Simulation summary

HSE06 hybrid DFT gives the NiCo3Mn4 (110) surface [P4/mmm, no. 123] (slab thickness = 8.0 Å) a near-Fermi-level density of states (DOS, window half-width ≈ 0.2 eV) of 0.241 states/eV per atom and a max. atomic spin moment ms of 3.996 Bohr magnetons.